First-principles data

Ti6N (space group P-31m) by DFT (r2SCAN) -> bulk elastic modulus 140 GPa
EuRuSi$_{2}$ (space group #11) by DFT (r2SCAN) -> bulk elastic modulus 116 GPa